Computed values

Compound & Space group & Functional & V/N [Å^3/atom] \\
\hline
hexagonal Zr$_2$S & P6$_3$/mmc & r²SCAN-L & 20.4 \\